First-principles data

formula & space group & system & functional & mean separation ⟨d⟩ between tungsten and its 12 closest neighbors [Å] \\
\hline
orthorhombic intermetallic MoWPt$_2$Pd$_2$ & Pmm2 & 2 + 2 superlattice & DFT (r2SCAN) & 2.766 \\